DFT results

r2SCAN meta-GGA predicts that CrMnRh2 (P4/mmm) has an E_f of -0.3 eV per atom.

r2SCAN+rVV10 predicts that C12H9BrN4O (P-1, no. 2) has an oxygen electric field gradient (Vzz) of -14.8 ×10²¹ V/m², an EFG asymmetry parameter η at the O site of 0.25, an O NQCC (absolute value) of 9.17 MHz, a max. NQR freq. (O) of 2.72 MHz, a bromine electric field gradient (Vzz) of 73.5 ×10²¹ V/m² and an EFG asymmetry parameter η at the Br site of 0.08.

r2SCAN+rVV10 gives Mg2SeBr2 (R-3m, no. 166) a K/μ of 1.66, a longitudinal sound velocity of 3.61 km s⁻¹, a transverse elastic wave velocity vt of 2.09 km s⁻¹, an average sound speed v_avg of 2.32 km s⁻¹, a ΘD of 239 K and a lower limit of lattice thermal conductivity of 0.52 W/m·K.

r2SCAN meta-GGA gives CuPd2Y3 (P2_1/m, no. 11) a product of resistivity and electron mean free path along the least favourable axis of 27.0 ×10⁻¹⁶ Ω m².